Simulation summary

Task: estimate the optB88-vdW result for 211 MAX phase Nb2AlC.
Answer: mean density of states in a window of roughly ±0.4 eV centred on EF 0.371 states/eV per atom

Q: What does mTASK give for CsCuF3 [I4/mcm]?
A: The mean density of states in a window of roughly ±0.4 eV centred on EF is 0.209 states/eV per atom.

Q: What does r²SCAN give for a Mo atom occupying a W lattice site in WH [P-3m1] (1 of 18 replaced)?
A: The mean density of states in a window of roughly ±0.4 eV centred on EF is 0.355 states/eV per atom.

Q: What does r²SCAN give for an Al atom occupying a Sn lattice site (site 1 of 3) in Ba2Ir3AgSn4 [C222] (1 of 12 replaced)?
A: The mean density of states in a window of roughly ±0.4 eV centred on EF is 0.652 states/eV per atom.